Calculated properties

gaseous OsO3F, name: fluorotrioxoosmium by ωB97X-D3(BJ) → min. Os-O distance (centre to ligand) 1.680 angstrom, longest centre–ligand distance r_max(Os–O) 1.720 angstrom, r(Os-F) 1.866 angstrom, narrowest F–Os–O angle 93 degrees, θ_max(F–Os–O) 113 degrees, smallest O–Os–O valence angle 109 degrees